Calculated properties

- HCOOH adsorption on clean Ia-3 In2O3(111), coverage 0.56 per nm², reacted: split into CHO2 (on In) and H (on O), 1 O-H bond opened: ωB97M-V//r2SCAN+rVV10 (remark: other products may be lower) reactive chemisorption energy, gas-phase reference (negative = exothermic) -2.79 eV